Computed values

At the r2SCAN+rVV10 level, a single Ga atom adsorbed on Cu(111) shows a shortest adatom–Cu bond length at the global-minimum site of 2.46 Å, a height above the topmost atom of the clean surface at the most stable adsorption site of 1.95 Å, a Bader partial charge at the energetically preferred site of 0.31 e, an unsigned Hirshfeld spin moment of the adatom in its ground-state adsorption site of 0.00 μB and an E(hcp) − E(fcc) of 0.026 eV.

At the r2SCAN+rVV10 level, a single Co adatom on Ru(0001) covered by one pseudomorphic Cu layer (remark: the adatom is metastable, as it's lower once it enters or rearranges the surface; functionals disagree on its spin; the added element's arrangement is assumed) shows a shortest adatom–Cu bond length at the global-minimum site of 2.35 Å, a height above the topmost atom of the clean surface at the most stable adsorption site of 1.68 Å, a Bader partial charge at the energetically preferred site of 0.14 e and an unsigned Hirshfeld spin moment of the adatom in its ground-state adsorption site of 2.16 μB.